First-principles data

When Zn(C2NF3)2(AsF6)2 (space group P2_1/c) is calculated with r2SCAN+rVV10, the electrons per atom (filled shells, Zn 3d) is 9.9, the band centre from the valence band top (filled shells, Zn 3d) is -2.69 eV, the electrons per atom (filled shells, C 2p) is 2.0, the band centre from the valence band top (filled shells, C 2p) is -5.03 eV, the electrons per atom (filled shells, As 4s) is 0.6 and the band centre from the valence band top (filled shells, As 4s) is -8.54 eV. When La5Ti4O15 (space group P2_1/c) is calculated with r2SCAN+U, the bulk over shear modulus is 2.41, the longitudinal sound speed is 6.28 km/s, the transverse sound speed is 3.25 km/s, the mean sound speed is 3.64 km/s, the Debye temperature is 469 K and the minimum lattice thermal conductivity is 1.3 W/(m K).